{"formula": "amorphous InGaZnO4 cooled from the melt at 270 K/ps", "case": "metal atom (of those within 4 Å) whose 1s level changes most at interstitial H (charge +1)", "xc": "HSE06 on r2SCAN geometries", "remark": "such values missed their lab check; a learned potential made the glass; some sites include a lasting rearrangement of the glass", "mean abs(C_Q) of ⁷¹Ga for 14 sites with Ga as that atom [MHz]": 17.2, "smallest magnitude of the ⁷¹Ga quadrupole coupling constant C_Q over 14 sites where the metal is Ga [MHz]": 6.6, "⁷¹Ga QCC magnitude (C_Q), max. of 14 sites where the metal is Ga [MHz]": 29.3, "1σ width of the distribution of ⁷¹Ga quadrupolar coupling magnitudes C_Q over 14 sites where that atom is gallium [MHz]": 7.0, "mean ⁷¹Ga NQCC magnitude C_Q, averaged over the 10 sites bonded to 4 O [MHz]": 17.2, "mean ⁷¹Ga NQCC magnitude C_Q, averaged over the 4 sites bonded to 5 O [MHz]": 17.3}
{"formula": "amorphous Ga-Zn oxide (Ga:Zn = 2:1)", "case": "nearest metal to an H on metal at an O vacancy holding two H (charge 0)", "xc": "LAK on r2SCAN geometries", "remark": "such values missed their lab check; a learned potential made the glass", "mean abs(C_Q) of ⁷¹Ga for 15 sites with Ga as that atom [MHz]": 19.7, "smallest magnitude of the ⁷¹Ga quadrupole coupling constant C_Q over 15 sites where the metal is Ga [MHz]": 7.2, "⁷¹Ga QCC magnitude (C_Q), max. of 15 sites where the metal is Ga [MHz]": 34.3, "1σ width of the distribution of ⁷¹Ga quadrupolar coupling magnitudes C_Q over 15 sites where that atom is gallium [MHz]": 6.8}